Formula, Symmetry, Case, Theory, Work function [eV]
PtNiSi2, Pmn21, "(100) surface, 7.0 Å film", PBE, 4.83